Computed values

r2SCAN+rVV10 gives wurtzite-type AlN substituted with calcium on 12.5% of the cation sites and compensating nitrogen vacancies on 4.17% of the nitrogen sites (stress-free, one quasi-random Al42Ca6N46 cell) a mean internal parameter u of 0.3939.